First-principles data

InGaZnO$_4$ in the amorphous phase, O atom (bonded to 1 In, 1 Ga and 2 Zn at 1.82 to 2.43 Å), non-defective cell, melt-quench realization 3 | r²SCAN (remark: such values missed their lab check; a learned potential made the glass) | ¹⁷O quadrupole coupling C_Q (eQV_zz/h) 3.95 MHz | η$_Q$ 0.68